Computed values

We ran DFT (PBEsol) on substitutional antimony on the germanium site (next to 4 Ge) in ordered Sn$_{0.5}$Ge$_{0.5}$ in P3m1 (1 out of 12) (remark: doubtful: it includes the strain energy of another functional's geometry) and found that its substitution energy E$_{sub}$ is 0.18 eV.

When Ni substituting for Li in antifluorite Li2S in Fm-3m (1 in 32) is calculated with PET-OMat-S (machine-learned potential), the substitution energy E$_{sub}$ is 2.70 eV.

We ran MACE-MPA-0 (machine-learned potential) on substitutional silver on the magnesium site in MgZn$_{2}$O$_{3}$ in P-3m1 (+3% equibiaxial strain in (0001) ∥ cubic {111}, replacing 1 in every 4) and found that its substitution energy E$_{sub}$ is 5.87 eV.

We ran MACE-MPA-0 (machine-learned potential) on substitutional tin on the gallium site in GaBP$_{2}$ in P-4m2 (1 out of 8) and found that its substitution energy E$_{sub}$ is 1.17 eV.

We ran PET-MAD-S 1.6 (machine-learned potential) on substitutional arsenic on the germanium site (site 1 of 2) in Si$_{8}$C$_{5}$Ge$_{3}$ in P-4 (1 out of 6) and found that its substitution energy E$_{sub}$ is -0.49 eV.

When substitutional arsenic on the germanium site in ordered Si$_{0.5}$Ge$_{0.5}$ in Imm2 (doped at 1 in 16, biaxially strained by -1% in the (001) plane (tetragonal {100})) is calculated with optB86b-vdW (remark: doubtful: it includes the strain energy of another functional's geometry), the substitution energy E$_{sub}$ is 0.38 eV.

We ran DFT (PBEsol) on Pb substituting for In (site 4 of 5) in In5N2P3 in Cm (1 in 15) and found that its substitution energy E$_{sub}$ is 1.15 eV.

When substitutional phosphorus on the germanium site (next to 3 Ge and 1 Si) in ordered Ge$_{0.4}$Si$_{0.6}$ in C2/m (1 out of 12) is calculated with SevenNet-0 (machine-learned potential), the substitution energy E$_{sub}$ is -0.11 eV.

When Sn substituting for Si in orthorhombic SiS2 in Ibam (1 in 16) is calculated with PET-OMat-S+D3(BJ) (machine-learned potential), the substitution energy E$_{sub}$ is 1.43 eV.

When substitutional cobalt on the palladium site in PdTe$_{2}$ in Pa-3 (1 out of 8) is calculated with WC (remark: doubtful: it includes the strain energy of another functional's geometry), the substitution energy E$_{sub}$ is 0.65 eV.

When substitutional silicon on the indium site (site 2 of 3) in ordered In$_{0.75}$Ga$_{0.25}$Se$_{0.75}$S$_{0.25}$ in P3m1 (1 out of 12) is calculated with DFT-LDA (remark: doubtful: it includes the strain energy of another functional's geometry), the substitution energy E$_{sub}$ is 1.41 eV.

We ran SevenNet-0 (machine-learned potential) on substitutional germanium on the gallium site (site 1 of 2) in GaSe in P-6m2 (1 out of 16) (remark: doubtful: it includes the strain energy of another functional's geometry) and found that its substitution energy E$_{sub}$ is 0.63 eV.

When substitutional scandium on the lanthanum site (site 2 of 2) in La$_{3}$Al$_{11}$ in C2/m (1 out of 6) is calculated with DFT (PBEsol), the substitution energy E$_{sub}$ is 0.86 eV.

We ran MACE-MPA-0 (machine-learned potential) on substitutional calcium on the scandium site in YScGaN$_{3}$ in P3m1 (1 out of 4) and found that its substitution energy E$_{sub}$ is 2.25 eV.

We ran SevenNet-0+D3(BJ) (machine-learned potential) on substitutional indium on the molybdenum site in ordered W$_{0.5}$Mo$_{0.5}$S$_{2}$ in P-6m2 (1 out of 4) and found that its substitution energy E$_{sub}$ is 4.15 eV.

We ran DFT (r2SCAN) on substitutional tin on the antimony site in La$_{4}$BiSb in I4mm (1 out of 5) and found that its substitution energy E$_{sub}$ is 1.01 eV.